{"compound": "CrMo3B4 (chromium molybdenum boride)", "space_group": "Cm, monoclinic", "method": "DFT (r2SCAN)", "average distance from Cr to its 7 nearest neighbors [Å]": 2.293, "average distance from Mo to its 7 nearest neighbors [Å]": 2.325}